bare Pt(111) substrate, ordered monolayer of the carboxylic acid C7H6O2 (R-COOH → RCOO* + ½ H2, R = phenyl), coverage 4.28 molecules nm⁻², 2 per surface cell | BEEF-vdW on rev-vdW-DF2 geometries (remark: this kind of calculation missed its lab check; such changes were mostly too negative) | change in work function on coating -2.07 eV